Simulation summary

* Zr2Ta2WC5 (Cm), neutral Zr vacancy (site 2 of 2), 30-atom cell: HSE06 hybrid DFT electronic DOS in a window of about ±0.4 eV centered on the Fermi energy 0.189 states/eV per atom